Computed values

According to r2SCAN, PbTi2SnO6 (Amm2) (+3.6% biaxial strain in the (001) plane) has an energy difference ΔE with respect to the unstrained lattice of 16.28 meV/atom and an average of the two in-plane principal stresses (tension taken as positive) of 5.406 GPa.
According to PBEsol, SrBiAsO6 (#149) (ε_biax = -1.2% in the (0001) plane) has an energy difference ΔE with respect to the unstrained lattice of 3.500 meV/atom and an average of the two in-plane principal stresses (tension taken as positive) of -3.324 GPa.
At the PET-OMat-S (machine-learned potential) level, Y3AsTe2 (P-3m1) (+1.5% biaxial strain in the (0001) plane, other dimensions held) shows an energy difference ΔE with respect to the unstrained lattice of 5.262 meV/atom and an average of the two in-plane principal stresses (tension taken as positive) of 1.944 GPa.
According to EAM (force field), L10 AuCu (P4/mmm) (+2% uniaxial strain along [100], other dimensions held) has an energy difference ΔE with respect to the unstrained lattice of 4.689 meV/atom and an axial stress under uniaxial loading (tensile positive) of 5.114 GPa.
According to r2SCAN, ordered RbCl0.25Br0.75 (#221) (-2.4% uniaxial deformation along [110]) has an energy difference ΔE with respect to the unstrained lattice of 0.992 meV/atom and an axial stress under uniaxial loading (tensile positive) of -0.326 GPa.
According to r2SCAN, YMoN3 (Ama2) (-1.5% biaxial strain in the (010) plane) has an energy difference ΔE with respect to the unstrained lattice of 5.166 meV/atom and an average of the two in-plane principal stresses (tension taken as positive) of -3.775 GPa.
At the vdW-DF2 level, AlInSbBi (Pmm2) (-2.4% biaxial strain in the (010) plane) shows an energy difference ΔE with respect to the unstrained lattice of 8.711 meV/atom and an average of the two in-plane principal stresses (tension taken as positive) of -1.474 GPa.
At the r2SCAN level, MgTe (Fm-3m) (+3% biaxial strain in the (111) plane) shows an energy difference ΔE with respect to the unstrained lattice of 14.97 meV/atom and an average of the two in-plane principal stresses (tension taken as positive) of 2.914 GPa.
According to r2SCAN, chalcopyrite AgAlS2 (I-42d) (+1.2% biaxial strain in the (001) plane) has an energy difference ΔE with respect to the unstrained lattice of 1.139 meV/atom and an average of the two in-plane principal stresses (tension taken as positive) of 0.723 GPa.
According to vdW-DF, AgSn2 (#225) (ε_biax = +0.8% in the (111) plane) has an energy difference ΔE with respect to the unstrained lattice of -0.147 meV/atom and an average of the two in-plane principal stresses (tension taken as positive) of -0.163 GPa.
At the r2SCAN-L level, SrTa2O6 (C2/m) (+1.2% shear strain between [100] and [010]) shows an energy difference ΔE with respect to the unstrained lattice of 0.315 meV/atom and a shearing stress (τ) of 0.554 GPa.
At the r2SCAN+D3(BJ)-ATM level, Ti4Pt4In2BiSb (I-4) (+3% uniaxial strain along [110]) shows an energy difference ΔE with respect to the unstrained lattice of 8.474 meV/atom and an axial stress under uniaxial loading (tensile positive) of 4.596 GPa.
According to r2SCAN, LiHfIrGe (#216) ([001]–[110] shear strain: +4.5%) has an energy difference ΔE with respect to the unstrained lattice of 10.38 meV/atom and a shearing stress (τ) of 4.913 GPa.
According to rev-vdW-DF2, CeSnO4 (P4/mmm) (-1.5% biaxial strain in the (001) plane) has an energy difference ΔE with respect to the unstrained lattice of 7.043 meV/atom and an average of the two in-plane principal stresses (tension taken as positive) of -6.017 GPa.
According to rSCAN, RbNa2H3 (#71) (+0.75% uniaxial deformation along [001]) has an energy difference ΔE with respect to the unstrained lattice of 0.041 meV/atom and an axial stress under uniaxial loading (tensile positive) of 0.239 GPa.
At the SevenNet-0 (machine-learned potential) level, delafossite CuInO2 ([0001]–[1-100] shear strain: +3.6%) shows an energy difference ΔE with respect to the unstrained lattice of 0.634 meV/atom and a shearing stress (τ) of 0.394 GPa.
At the PBEsol level, Ga3VO7 (#160) (+2% biaxial (11-20) strain at constant perpendicular cell length) shows an energy difference ΔE with respect to the unstrained lattice of 9.581 meV/atom and an average of the two in-plane principal stresses (tension taken as positive) of 6.196 GPa.
At the r2SCAN level, Cs3H2F (#71) (+1.5% biaxial (001) strain at constant perpendicular cell length) shows an energy difference ΔE with respect to the unstrained lattice of 1.318 meV/atom and an average of the two in-plane principal stresses (tension taken as positive) of 0.450 GPa.
At the SevenNet-0 (machine-learned potential) level, K2Ag2ThS4 (C2/m) (-1.6% uniaxial strain along [100]) shows an energy difference ΔE with respect to the unstrained lattice of 1.083 meV/atom and an axial stress under uniaxial loading (tensile positive) of -0.840 GPa.
At the rigid-ion Morse (force field) level, CaAl2O4 (#11) (-1.2% uniaxial deformation along [100]) shows an energy difference ΔE with respect to the unstrained lattice of 1.563 meV/atom and an axial stress under uniaxial loading (tensile positive) of -4.101 GPa.
According to SevenNet-l3i5 (machine-learned potential), PdSeO4 (C2/c) (+2.4% uniaxial strain along [100]) has an energy difference ΔE with respect to the unstrained lattice of 0.532 meV/atom and an axial stress under uniaxial loading (tensile positive) of 0.440 GPa.
At the r2SCAN+D3(BJ) level, beta-GaS (+3% uniaxial deformation along [11-20]) shows an energy difference ΔE with respect to the unstrained lattice of 6.376 meV/atom and an axial stress under uniaxial loading (tensile positive) of 3.088 GPa.
According to N12, MgPb3Sn2Se6 (P3m1) (+5.4% shear strain between [11-20] and [1-100]) has an energy difference ΔE with respect to the unstrained lattice of 5.442 meV/atom and a shearing stress (τ) of 1.160 GPa.
According to PET-OMat-S+D3(BJ) (machine-learned potential), Cs2O8IBr (#119) (ε_biax = +1.5% in the (001) plane) has an energy difference ΔE with respect to the unstrained lattice of 0.855 meV/atom and an average of the two in-plane principal stresses (tension taken as positive) of 0.407 GPa.
According to vdW-DF3-opt1, NaCaLaF6 (#143) (ε_biax = -2% in the (0001) plane) has an energy difference ΔE with respect to the unstrained lattice of 4.408 meV/atom and an average of the two in-plane principal stresses (tension taken as positive) of -2.688 GPa.
At the AM05 level, CdSiPBi (#24) (-1.2% uniaxial deformation along [010]) shows an energy difference ΔE with respect to the unstrained lattice of 0.585 meV/atom and an axial stress under uniaxial loading (tensile positive) of -0.568 GPa.
At the r2SCAN level, tetragonal ZnP2 (+3% biaxial (001) strain at constant perpendicular cell length) shows an energy difference ΔE with respect to the unstrained lattice of 18.87 meV/atom and an average of the two in-plane principal stresses (tension taken as positive) of 4.802 GPa.
According to LDA, Mo (Im-3m) (+1.6% biaxial strain in the (111) plane) (remark: doubtful) has an energy difference ΔE with respect to the unstrained lattice of 10.45 meV/atom.
According to BEEF-vdW, 3R-MoS2 (#160) (-1.5% uniaxial deformation along [11-20]) has an energy difference ΔE with respect to the unstrained lattice of 2.738 meV/atom and an axial stress under uniaxial loading (tensile positive) of -2.912 GPa.
At the PBEsol level, HgMoO4 (#15) (+1.6% uniaxial deformation along [100]) shows an energy difference ΔE with respect to the unstrained lattice of 1.519 meV/atom and an axial stress under uniaxial loading (tensile positive) of 2.283 GPa.
According to MACE-MPA-0 (machine-learned potential), La3Tl3S3TeSe2 (Cm) (+1.8% shear strain between [100] and [010]) has an energy difference ΔE with respect to the unstrained lattice of 0.688 meV/atom and a shearing stress (τ) of 0.378 GPa.
At the rigid-ion Morse (force field) level, CaMgO2 (#59) (ε_biax = +0.8% in the (001) plane) shows an energy difference ΔE with respect to the unstrained lattice of 1.188 meV/atom and an average of the two in-plane principal stresses (tension taken as positive) of 2.019 GPa.